First-principles data

When Tl4Ca3Mn2S7 (P3m1, No. 156) is calculated with DFT (r2SCAN), the volume is 26.1 Å³/atom.

We ran r²SCAN+D4 on C2H5SCl (P21, No. 4) and found that its density is 1.52 g/cm³ and its energy above competing phases is 93 meV/atom.